DFT results

Crystal	Space group	Case	Functional	Remark	Result
gallium nitride	-	As_{N}-V_{Ga}, charge -2, spin 1/2, about Cs symmetry, nucleus: Ga with 3 N at 1.95 to 1.97 Å and 1 As at 2.36 Å, 2.36 Å from the atom with the most spin, mean of 2 alike	r2SCAN on HSE06 geometries	-	nuclear quadrupole coupling constant (NQCC) of gallium-69 12.6 MHz; net spin within the atom's Voronoi cell 0.046 electrons
adsorption structure of ClF3 on unterminated cubic TaN(100), distorted	-	coverage 0.65 per nm², reacted: split into Cl (on Ta) and 3 × F (on Ta), 3 Cl-F bonds opened	r2SCAN+rVV10	the thin slab distorts; the surface is metastable, as it has a lower form	shortest adsorbate–surface Cl–Ta distance 2.38 angstrom; shortest adsorbate–surface F–Ta distance 1.90 angstrom
an O vacancy near the interface of orthorhombic Hf0.5Zr0.5O2(100) on amorphous SiO2	-	0.3 Å into the orthorhombic Hf0.5Zr0.5O2 from interface 1, total charge 0, reaction: the O vacancy + H2 → 2 H on its cations	r2SCAN + transition-state theory with a kT/h prefactor	one path at one site in one model; the bonds that change differ from those named; the reactants have a lower arrangement; not checked against measurements	log10 of the forward rate constant (s⁻¹) from the ZPE-corrected barrier at 125 °C 2.1; log10 of the forward rate constant (s⁻¹) from the ZPE-corrected barrier at 400 °C 6.8
the aqueous cleavage of the Si-N bond of Si(NH2)2F-NHSiH3 (a cluster model of silicon nitride) by H3PO4	-	no further explicit waters, etchant at 1 mol/L, associative path	DLPNO-CCSD(T)/CBS//B3LYP-D4 plus ωB97M-V/SMD solvation	this method missed its lab check	Gibbs energy change ΔG for forming the prereaction complex from the separated reactants at 25 °C -2.5 kJ mol⁻¹; relative Gibbs energy of TS1 (Si-O formation, 25 °C, separated reactants taken as zero) 3.5 kJ mol⁻¹; Gibbs free energy of the first intermediate (adduct) relative to the separated reactants at 25 °C -43.3 kJ mol⁻¹; relative Gibbs energy of TS2 (hydrogen transfer, 25 °C, separated reactants as zero) -25.1 kJ mol⁻¹; second-intermediate free energy referenced to the free reactants (adduct, 25 °C) -51.5 kJ mol⁻¹; Gibbs free energy change from the isolated reactants to transition state 3 (silicon–nitrogen bond scission) at 25 °C -15.3 kJ mol⁻¹
symmetric Σ9 (221)[1-10] tilt boundary with Ni-for-Al substitution in NiAl (CsCl prototype)	-	areal solute density 4.06 atoms/nm²	r2SCAN + Landauer transport	this method missed its lab check on pure metals' clean boundaries; a lower structure may exist; may not be converged	impurity-induced excess boundary resistance (resistance × area) 0.090 fΩ m²; areal resistance 1.21 fΩ m²; 1 − T̄ (T̄ = mean electron transmission probability) 56.1 %; conductance per area from the Landauer formula 0.4652 ×10¹⁵ S/m²
isolated neutral V–Br diatomic system	-	energies in the center-of-mass system, collision at zero impact parameter, lowest state found	scalar-relativistic Hartree-Fock	not checked against measurements	closest-approach distance at 1 eV 1.866 angstrom; closest-approach distance at 3 eV 1.786 angstrom; closest-approach distance at 10 eV 1.597 angstrom; closest-approach distance at 30 eV 1.348 angstrom; closest-approach distance at 100 eV 1.046 angstrom; closest-approach distance at 300 eV 0.801 angstrom
free-standing 2H-MoSe2 monolayer with an adsorbed Ag atom	-	-	rev-vdW-DF2	not checked against measurements	defect formation energy in the neutral charge state, with the Ag chemical potential set by fcc Ag 2.06 eV
gaseous InH2(NiPr2)	-	name: (diisopropylamido)dihydridoindium	ωB97M-V//ωB97X-D3(BJ)	-	N 2p contribution to the hole orbital after ionisation without geometry relaxation 72 %; C 2p contribution to the hole orbital after ionisation without geometry relaxation 13 %; In 5p contribution to the hole orbital after ionisation without geometry relaxation 7 %; √⟨r²⟩ of the orbital emptied upon vertical ionization 1.6 angstrom
clean Ge0.875Sn0.125(001)-2×1, strained to the lattice of Ge (−1.9%)	-	reaction GeH4(g) → GeH3* + H* (dissociative adsorption) at the two atoms of one dimer (bare Ge and bare Ge), 2.56 nm² cell	r2SCAN+rVV10	one random arrangement of the alloy	transition-state interatomic distance of the Ge–Ge bond made in the reaction 2.87 angstrom; R(H-Ge) in the transition-state geometry, new bond 1.65 angstrom; d(Ge–H) at the TS (bond cleaved) 1.88 angstrom; lower bound on the magnitude of the imaginary frequency at the transition state 354 1/cm
H interstitial in amorphous In-Ga-O (In:Ga = 1:2)	-	N = 180 atoms, sample 1	r2SCAN + transition-state theory	a learned potential made the glass; the activation energy is too high, to judge by measurements	Ea(D) of the defect (q = +1, 100–400 °C) 1.38 eV; Arrhenius pre-exponential of the diffusivity as log10(D0 in cm²/s), q = +1, T = 100–400 °C -1.3
hydroxylated (10-10)-oriented wurtzite ZnO surface with 3.0 × 10¹⁴ terminal OH, 3.0 × 10¹⁴ bridging OH and 3.0 × 10¹⁴ H2O per cm²	-	band of the bend of OH bonded to three Zn (the higher in wavenumber of 2 such; 4 modes per cell), A_cell = 1.3 nm²	PBEsol	such values missed their lab check in r2SCAN+rVV10	intensity-weighted ⟨ν̃_harm⟩ 1122 1/cm
gas-phase reaction In(CF3)3 → In(CF3)2 + CF3	-	-	a collision-limit estimate on CCSD(T)//PBE0-D3(BJ)	not checked against measurements	upper-bound log10 k(p→∞) at 200 °C, with k in s⁻¹ -7.7; upper-bound log10 k(p→∞) at 300 °C, with k in s⁻¹ -3.1; upper-bound log10 k(p→∞) at 400 °C, with k in s⁻¹ 0.1
the reaction HF* → F* + H* on Al/Rh-terminated RhAl(110)	-	-	harmonic transition-state theory on r2SCAN+rVV10//rev-vdW-DF2	the same calculation in rev-vdW-DF2 missed its lab check on barriers	base-10 logarithm of the forward reaction rate constant in s⁻¹ at 200 °C 11.5; base-10 logarithm of the forward reaction rate constant in s⁻¹ at 300 °C 11.5; base-10 logarithm of the forward reaction rate constant in s⁻¹ at 400 °C 11.4; log10 of the reverse rate constant in s⁻¹ at 300 °C, per site at unit coverages 1.2; log10 of the reaction probability per gas-surface collision at 300 °C -0.3
gas-phase dissociative ionization e⁻ + AlMe(OSiH3) → AlMe + SiH3O⁺ (rearranged) + 2 e⁻	-	-	r2SCAN-D4//ωB97X-D3(BJ)	not checked against measurements	thermochemical onset at 0 K 10.78 eV
isolated neutral Ne–Zr diatomic system	-	lowest-lying state found, measured from the free-atom dissociation limit	scalar-relativistic CCSD(T)	not checked against measurements	V(r = 2.6 Å) 0.333 eV; V(r = 2.8 Å) 0.217 eV
amorphous InGaZnO4	-	O atom (bonded to 1 In, 2 Ga and 1 Zn at 1.92 to 2.08 Å), defect-free, quenched sample 6	r2SCAN with semicore states	such values missed their lab check; a learned potential made the glass	¹⁷O quadrupole coupling C_Q (eQV_zz/h) 1.11 MHz
rutile TiO2(110) after chlorination to a terminal Cl density of 2.6/nm² and a bridging Cl density of 2.6/nm²	-	etch step *TiCl + *O + HF(g) + HF(g) → *TiCl-F + *O-H + HF(g) (HF splitting its H-F bond over TiCl and O, with a second HF as the proton's relay), A = 1.15 nm² per surface cell	RPBE//r2SCAN+rVV10	not checked against measurements; includes the strain of a crowded layer; no saddle was found; other bonds change too; sensitive to the slab's thickness; the barrier from the intact adsorbed state is unknown	effective activation energy Ea,eff (largest uphill climb from any state to a later one, desorption included) 0.29 eV
gaseous MgHEt⁻	-	doublet, anion of: ethylhydridomagnesium	ωB97X-D3(BJ)	the ion is at best metastable	zero-point energy 1.812 eV
WO2Cl* → WOCl* + O* on W(110)	-	-	harmonic transition-state theory on rev-vdW-DF2	this method missed its lab check on barriers	base-10 logarithm of the forward reaction rate constant in s⁻¹ at 200 °C 11.3; base-10 logarithm of the forward reaction rate constant in s⁻¹ at 300 °C 11.6; base-10 logarithm of the forward reaction rate constant in s⁻¹ at 400 °C 11.8; log10 of the reverse rate constant in s⁻¹ at 300 °C, per site at unit coverages 4.2
[CrO3Cl2]²⁻(aq)	-	singlet trigonal-bipyramidal complex	ωB97M-V/SMD//B3LYP-D4 with no outer waters	-	HOMO energy -8.906 eV; ε_LUMO (orbital may be diffuse) -0.401 eV; solvation energy from a continuum solvent model -785.0 kJ mol⁻¹; electric dipole moment μ (centre-of-mass origin) 0.03 D
wurtzite GaN co-doped with Zn (25% of cation sites) and Si (25% of cation sites)	-	zero stress, one Ga24Zn12Si12N48 special quasirandom structure (SQS)	PBEsol	not checked against measurements	kt^2 1.6 %
cadmium telluride	F-43m	As_Te at the (111) CTB, ortho-twin, in the -1 charge state	r2SCAN	not checked against measurements	dopant segregation energy at the site closest to the fault plane, taken from the side of the polar fault with the lower dopant energy, negative values meaning segregation is favored 0.017 eV; minimum segregation energy over sites near the planar fault, for the side of the polar fault on which the defect has the lower energy, negative if bound to the fault 0.008 eV
OH-terminated 4H-SiC(0001) (one OH per surface Si atom)	-	band of the Si-O stretch of OH bonded to Si (mixed with the motion of the slab's own bonds; the lower in wavenumber of 2 such; 11 modes per cell), A_cell = 1.0 nm²	PBEsol	an idealized termination	intensity-weighted ⟨ν̃_harm⟩ 833 1/cm
O vacancy in an W(110)/amorphous Al2O3/W(110) stack with 6.2 more O per nm²	-	in a-Al2O3, 9.5 Å from the outermost atomic plane of the electrode at interface 2, coordinated by 3 Al, 8.8×10¹³ cm⁻²	HSE06	one site in one model	charge state q(EF = EF,electrode) 0.00 e; ΔN_Bader of the electrode due to the defect (positive for electrons gained) 0.01; nearest Al-Al distance spanning the vacancy 2.79 angstrom
copper	Fm-3m	random distribution of P on the Cu sublattice, concentration of 2.9 per 100 host sites, no thermal vibrations, isotropic average	PBEsol + Kubo-Greenwood	not checked against measurements	residual resistivity ρ0 16.2 μΩ-cm; ρ_res/c (c = defect concentration) 5.6 μΩ cm per % of sites
Ru(0001), with a full layer of H in fcc hollows	-	surface Ru atom (bonded to 2 H and 9 Ru; level with the adsorbate-free surface's top heavy atom; one of 2 alike) beside reacted 3-hexyne (turned into C6H11 (with H from the slab, on H and Ru)), coverage 0.99 per nm²	r2SCAN on r2SCAN+rVV10 geometries	other products may be lower	Bader charge on Ru in the ground state 0.15 e; QTAIM charge of Ru in the presence of the core hole, including the hole's charge -0.16 e
HF2⁻-induced splitting of SiH(GeH3)(SiH3)-GeH3 (SiGe model cluster) at its Si–Ge bond under aqueous conditions	-	3 added explicit waters, c(etchant) = 1 mol/L, along the associative path	r2SCAN-D4/SMD//B3LYP-D4	this method missed its lab check; the change with temperature is unreliable; ωB97M-V's barriers for Ge and SiGe are far above those from measured etch rates	log10 of the Eyring rate constant per bond (s⁻¹) at 80 °C and 1 M etchant -2.3
monoclinic HfO2(001) film with Ti3AlC(001) top and bottom electrodes	-	O atom (bonded to 2 Hf at 2.02 to 2.04 Å and 1 La at 2.45 Å; bonded to the added La; 4.9 Å into the monoclinic HfO2(001) from the electrode's outer plane) at La on Hf's site (2.8 Å into the monoclinic HfO2(001) from the electrode's outer plane) in a stack	r2SCAN ΔSCF	atoms' shifts narrowly missed their lab check; one small model of the interface; the stack's own moments are left out	change in the same atom's O 1s binding energy on introducing the defect -0.34 eV
tantalum arsenide	I4_1md	freestanding (100) thin film (t = 0.69 nm), 4-atomic-layer film with current flowing along [010] at 300 K	RPBE on rescaled r2SCAN geometries	not checked against measurements; very sensitive to the Fermi level	Sharvin conductance per unit width with EF shifted by -0.2 eV 4.63 G₀/nm; Sharvin conductance per unit width with EF shifted by -0.1 eV 3.41 G₀/nm; Sharvin conductance per unit width with EF shifted by +0.1 eV 2.01 G₀/nm; Sharvin conductance per unit width with EF shifted by +0.2 eV 3.57 G₀/nm
Fe3C-type Pd3Si	-	DFT-r2SCAN optimised structure, c0 < a0 < b0	HSE06 + Boltzmann transport with a constant mean free path	the same calculation in r2SCAN missed its lab check	ordinary Hall coefficient for B ∥ a and ωcτ ≪ 1 at 295 K (RH < 0 for electrons) 6.12 ×10⁻¹⁰ m³/C; ordinary RH at 295 K (H ∥ b, low-field limit, negative if electron-like) -12.8 ×10⁻¹⁰ m³/C; normal Hall coefficient at 295 K in a weak magnetic field parallel to c (negative for n-type conduction) 4.27 ×10⁻¹⁰ m³/C; direction-averaged ordinary low-field Hall coefficient RH at 295 K (negative for electrons) -0.818 ×10⁻¹⁰ m³/C
a Ga dangling bond (backed by three N) near the interface of SiO2 on GaN(1-100)	-	0.7 Å into the GaN from interface 2	HSE06	one site in one model; this method failed its lab check on Si and SiC	Et − Ev (+1/0), GaN 2.91 eV; Ec − E(+1/0), GaN 0.30 eV; thermodynamic charge-state transition energy (+1/0) measured from the valence band top of amorphous SiO2 4.18 eV; (+1/0) charge transition level below the CBM of amorphous SiO2 3.29 eV
F⁻-induced Si–N bond scission in Si(OH)3-NH2 (a cluster representing silicon nitride) in water	-	1 further explicit water, etchant at 1 mol/L, associative path	LC-ωPBE-D3(BJ)/SMD//B3LYP-D4	this method missed its lab check; the change with temperature is unreliable; with so few waters the separated reactants lie too high, so the etchant seems too reactive; ωB97M-V's Si-N barriers are far below those from measured etch rates	log10 of the Eyring rate constant per bond (s⁻¹) at 80 °C and 1 M etchant 8.6